Calculated properties

[DFT (PBE)] HfTiNbN₃ (Imm2) (remark: doubtful: it includes the strain energy of another functional's geometry): formation enthalpy = -1.67 eV atom⁻¹
[DFT (PBEsol)] TiTa₅C₆ (P3̄m1): formation enthalpy = -0.73 eV atom⁻¹
[rev-vdW-DF2] GeBi₃SbSe₇ (P3m1): formation enthalpy = -0.34 eV atom⁻¹
[revTPSS] V₂CSi (R3̄m) (remark: doubtful: it includes the strain energy of another functional's geometry): formation enthalpy = -0.54 eV atom⁻¹
[DFT (r2SCAN)] Mg3Zn2O5 (R-3m) (remark: doubtful: it includes the strain energy of another functional's geometry): formation enthalpy = -2.39 eV atom⁻¹
[r²SCAN+rVV10] Cd₃S₂Te (I4/mmm): formation enthalpy = -0.59 eV atom⁻¹
[SevenNet-0 (machine-learned potential)] SrLa₂Sn₃O₉ (P3̄m1): formation enthalpy = -2.16 eV atom⁻¹
[DFT (PBE)] InB₃Sb₄ (R3m): formation enthalpy = 0.37 eV atom⁻¹
[DFT (PBEsol)] KLaGeO₄ (P4/nmm): formation enthalpy = -2.42 eV atom⁻¹
[DFT (PBE)] SnPb₃Ge₄ (P4̄3m): formation enthalpy = 0.19 eV atom⁻¹
[MACE-MPA-0 (machine-learned potential)] ScInAl₂O₆ (R3): formation enthalpy = -2.88 eV atom⁻¹
[DFT (PBEsol)] ordered Sn₃P₀.₅As₁.₅ (R3̄m): formation enthalpy = 0.18 eV atom⁻¹
[DFT-LDA] CaCdZnS3 (P3m1) (remark: doubtful: it includes the strain energy of another functional's geometry): formation enthalpy = -1.09 eV atom⁻¹
[DFT (PBEsol)] GeSi4C (Cm): formation enthalpy = 0.18 eV atom⁻¹
[PBE+U] V₂Fe₂Al₂O₉ (P2): formation enthalpy = -2.35 eV atom⁻¹
[DFT-LDA] BaSnBr₄ (P4/nmm) (remark: doubtful: it includes the strain energy of another functional's geometry): formation enthalpy = -1.70 eV atom⁻¹
[SevenNet-l3i5 (machine-learned potential)] Na2CuClBr2 (P3m1) (remark: doubtful: it includes the strain energy of another functional's geometry): formation enthalpy = -1.17 eV atom⁻¹
[PET-MAD-S 1.6 (machine-learned potential)] ordered Ba₀.₅Sr₀.₅In₃ (Fm3̄m): formation enthalpy = -0.37 eV atom⁻¹
[PBE+D2] MoSeTe (P6₃mc): formation enthalpy = -0.42 eV atom⁻¹
[LAK] AlB2-type CaSi₂ (P6/mmm): formation enthalpy = -0.19 eV atom⁻¹ [expt.: CaSi2 (R-3m): formation enthalpy = -151.04 kJ/mol]
[DFT (PBEsol)] Cu2TeSe (P-6m2): formation enthalpy = -0.02 eV atom⁻¹
[rSCAN] corundum-type In₂O₃ (R3̄c) (remark: doubtful: it includes the strain energy of another functional's geometry): formation enthalpy = -1.87 eV atom⁻¹ [expt.: formation enthalpy = -925.92 kJ/mol (α, 298 K)]
[DFT (PBE)] ZnO (F-43m): formation enthalpy = -1.40 eV atom⁻¹ [expt.: ZnO (P63mc): formation enthalpy = -348.28 kJ/mol (298.15 K)]
[PBE+U] Rb₂Fe₂Ta₄O₁₃ (C2/m): formation enthalpy = -2.88 eV atom⁻¹
[SevenNet-0 (machine-learned potential)] Al₂GaBNAs₃ (Amm2): formation enthalpy = -0.29 eV atom⁻¹
[DFT (PBEsol)] Zr₂InBiTe₂ (P4̄m2): formation enthalpy = -0.63 eV atom⁻¹
[DFT-LDA] Ge3Si11 (R3m) (remark: doubtful: it includes the strain energy of another functional's geometry): formation enthalpy = 0.01 eV atom⁻¹
[DFT (PBE)] Pr₃Fe₄RhB₂ (P4/mbm): formation enthalpy = -0.01 eV atom⁻¹
[DFT (PBE)] Sc₂Fe₂N₃Cl₃ (P6̄m2) (remark: not the ground state): formation enthalpy = -0.65 eV atom⁻¹
[RPBE] ReTe₂ (R3m) (remark: doubtful: it includes the strain energy of another functional's geometry): formation enthalpy = 0.20 eV atom⁻¹
[PBE+rVV10L] ordered W₀.₅Mo₀.₅ (P2₁/m) (remark: doubtful: it includes the strain energy of another functional's geometry): formation enthalpy = 0.00 eV atom⁻¹
[DFT (PBEsol)] CaZn2 (Imma): formation enthalpy = -0.28 eV atom⁻¹ [expt.: formation enthalpy = -22.5 kcal/mol, or -0.325 eV/atom (298 K)]